Calculated properties

## chalcopyrite CuBS2(1 0 2) surface, terminated by S over Cu2B2S2
r²SCAN results
surface energy σ: 0.47 J/m²

## jadeite (NaAlSi2O6) [C2/c], (1 1 0) surface, terminated by O over AlO, from the bulk band edges
r²SCAN results
VBM depth below vacuum: 7.90 eV

## Ti3Sn7O20 [Cmmm], Nb substitutional on Ti (Nb_Ti), 4l site at (0, 0.5, 0.3)
HSE results
remark: further charges may be stable
(+1/0) donor level above the valence band: 2.88 eV
(+1/0) donor level below the conduction band: 0.82 eV

## monoclinic ZrO2 [P21/c], Ca substitutional on Zr next to a Ga substitutional on Zr (Ca_Zr–Ga_Zr)
HSE results
remark: the host may rearrange around Ca_Zr–Ga_Zr(0); the host may rearrange around Ca_Zr(0)
E_b (> 0 is attractive) for neutral pair from neutral constituents: 1.04 eV

## alpha-quartz SiO2 [P3221], N on O's site next to N on O's site
r²SCAN results
remark: the host may rearrange around N_O–N_O(0); N_O–N_O(0) may not be converged
(+1/0) donor level above the valence band: 1.65 eV
(0/-1) acceptor level above the valence band: 3.34 eV

## CuMnVO4 [Cmcm], (111) surface, ending in half a plane of Mn over O, from the bulk band edges
HSE results
CBM depth below vacuum: 3.79 eV

## dolerophanite (Cu2O(SO4)), (0 0 1) surface, terminated by O over S, from the bulk band edges
r²SCAN results
CBM depth below vacuum: 7.20 eV

## CoSBr [Pmmn]
r2SCAN+rVV10 results
exfoliation energy normalised by in-plane area: 17.5 meV/Å^2
exfoliation energy: 43 meV per atom
monolayer IP: 6.15 eV
χ (monolayer): 5.81 eV

## Mg6SeS5 [C2/m], interstitial Mg
r2SCAN with HSE06 band edges results
remark: further charges may be stable
ZPL energy for hole capture by the +1 charge state: 2.99 eV
reorganisation energy λ for hole capture by a centre of charge +1: 0.86 eV
mean energy of the phonons coupled to hole capture by a centre of charge +1: 35 meV
lower bound on the HR factor for hole capture at charge +1: 24.5
classical barrier for nonradiative hole capture in charge state +1: 1.31 eV
free-to-bound emission peak (radiative hole capture, initial q = +1): 2.12 eV

## 4H-SiC, As substitutional on Si next to a Ti substitutional on Si (As_Si–Ti_Si)
r²SCAN results
(+1/0) donor level above the valence band: 2.20 eV

## SrGe2O5(0 1 1) surface [C2/c], terminated by O over O, O and SrO, from the bulk band edges
HSE results
CBM depth below vacuum: 2.90 eV

## ordered AlSb0.75As0.25(1 1 0) surface [P-43m], terminated by Al over 2 Sb, from the bulk band edges
HSE results
VBM depth below vacuum: 5.34 eV

## CdSe1−xSx (x = 0.514) [F-43m], random substitutional alloy
HSE results
calculated band gap in the presence of spin-orbit coupling: 1.72 eV
calculated band-gap bowing: 0.19 eV

## SrMoxFe1−xO3 (x = 0.25) [P4/mmm], random substitutional alloy
r2SCAN+U results
mean atomic volume: 12.1 A^3/atom

## wurtsalt ZnZrN2 [P3m1], Nb on Zr's site
HSE results
remark: further charges may be stable
(+1/0) donor level above the valence band: 2.27 eV
(+1/0) donor level below the conduction band: 0.94 eV
(0/-1) acceptor level above the valence band: 2.66 eV
(0/-1) acceptor level below the conduction band: 0.55 eV

## ordered CdTe0.2Se0.8(10-10) surface [P3m1], terminated by Cd5Te2Se3 over Cd5Se5, from the bulk band edges
r2SCAN+rVV10 results
VBM depth below vacuum: 5.43 eV

## tetragonal rutile SnO2, In substitutional on Sn (In_Sn)
r2SCAN with HSE06 band edges results
remark: further charges may be stable
emission linewidth at room temperature for electron capture by the 0 charge state: 0.62 eV

## BaW2O6 [C2/m], (021) surface, ending in 2 O over W, from the bulk band edges
HSE results
CBM depth below vacuum: 2.85 eV

## BaAgTeF [P4/nmm], Ba vacancy, in the growth that favours it most
r2SCAN+rVV10 with HSE06 band edges results
remark: further charges may be stable
E_form (E_F at midgap): -0.30 eV

## BaSr2AlO4F [I4/mcm], Ba monovacancy (V_Ba)
r2SCAN with HSE06 band edges results
emission linewidth at room temperature for electron capture by the -1 charge state: 0.70 eV

## Cd7ZnTe8 [F-43m], Cd vacancy, site 4a at 0 0 0, in the growth that favours it most
r2SCAN+rVV10 with HSE06 band edges results
remark: further charges may be stable
E_form (E_F at midgap): 1.01 eV

## cupromolybdite (Cu3Mo2O9), (1 0 1) surface, terminated by 2 O (out of 3 O) over Cu, 2 O (out of 3 O), Mo (out of MoO), O (out of MoO), O (out of 3 O), Mo, O (out of 3 O) and O, from the bulk band edges
HSE results
VBM depth below vacuum: 8.38 eV

## monoclinic HfO2 [P21/c], S on O's site next to interstitial O
r²SCAN results
metastable (-1/-2) double acceptor level above the valence band: 1.89 eV

## CuAu-I ordered In0.5Ga0.5As, Te substitutional on As next to an In monovacancy (Te_As–V_In), ordered alloy
HSE results
(0/-1) acceptor level above the valence band: 0.21 eV
(0/-1) acceptor level below the conduction band: 0.41 eV
(-1/-2) double acceptor level above the valence band: 0.45 eV
(-1/-2) double acceptor level below the conduction band: 0.18 eV